[DFT (PBE)] (110)-oriented L10 PtNi surface (space group P4/mmm), thickness t = 5.7 Å: work function = 5.07 eV
[DFT (PBE)] (001)-oriented Co surface (space group Fd-3m), thickness t = 5.9 Å: work function = 4.05 eV; vs experiment: Co (P63/mmc): work function 4.97 eV (photoelectric)